DFT results

With BEEF-vdW, we obtain for tetragonal NiMn2Ge (space group No. 123) a magnetic moment of 1.23 μB per atom.
Calculations on cubic PbHgSrBa (space group No. 216) with PET-OMAD-S (machine-learned potential) yield a formation energy of -0.61 eV per atom.
With HSE06, we obtain for MgBi2O4 (space group C2/m) a lattice constant a of 11.64 Å, a lattice constant b of 3.267 Å, a lattice constant c of 6.553 Å, a density of 8.199 g/cm³, a mean distance to the nearest neighbour of 2.142 Å and a β of the conventional cell of 124.6 °.
Calculations on tetragonal NiCo3Ta2Si4 (space group No. 115) with LDA (remark: doubtful) yield a bulk modulus of 240 GPa.